First-principles data

## ClI$_{2}$In$_{2}$Na (No. 15)
r2SCAN meta-GGA results
ΔE$_{f}$: -1.1 eV atom⁻¹

## Li$_{3}$Sr (No. 221)
DFT (PBEsol) results
V/N: 31 Å3/atom

## Ag4Sn2Se3STe2 (P1)
DFT-LDA results
ΔE$_{f}$: -0.1 eV atom⁻¹

## C$_{3}$PbSi$_{3}$Sn (No. 6), biaxial ε$_{∥}$ = -1%, (001) plane
HSE06 hybrid DFT results
V/N: 15 Å3/atom

## Li3Lu2ScPt3Ge3 (Imm2)
PET-OMAD-S (machine-learned potential) results
V/N: 16 Å3/atom

## CdZn3Se3Te (Cm), -3% uniaxial strain along [001]
DFT (PBEsol) results
strain energy E$_{s}$: 4.080 meV atom⁻¹
uniaxial stress (tension positive): -1.698 GPa

## Br$_{4}$VZn (No. 12)
DFT-LDA results
remark: not the ground state
electron band mass: 0.55 m0

## CdHg$_{2}$Mg$_{2}$Te$_{5}$ (No. 160)
PET-MAD-S 1.6 (machine-learned potential) results
elastic modulus C$_{44}$: 10.07 GPa
Poisson's ratio ν$_{H}$ in the Hill approximation: 0.357
isotropic aggregate V$_{P}$: 3.044 km s⁻¹
aggregate shear-wave velocity V$_{S}$: 1.435 km s⁻¹
Debye characteristic temperature from elastic data: 147.3 K

## Ag$_{4}$AlZn$_{2}$ (No. 65)
DFT (PBEsol) results
minimum optical phonon frequency ω$_{min}$ at the Γ point (imaginary modes negative): 67.57 1/cm

## OTiY (No. 129)
TM results
density of states N(E) averaged over approximately E$_{F}$ ± 0.2 eV: 0.921 states/eV per atom

## Cu$_{2}$KNaSe$_{2}$ (No. 164), biaxial ε$_{∥}$ = -1%, (0001) plane
r2SCAN meta-GGA results
remark: without LO-TO splitting
maximum zone-center phonon frequency (no LO-TO splitting): 213 1/cm

## Br$_{4}$ClISc$_{2}$ (No. 8)
MACE-MPA-0+D3(BJ) (machine-learned potential) results
minimum optical phonon frequency ω$_{min}$ at the Γ point (imaginary modes negative): 51.20 1/cm